Simulation summary

rVV10 predicts that orthorhombic Cu₂Te (space group #63) has an incompressibility of 29 GPa.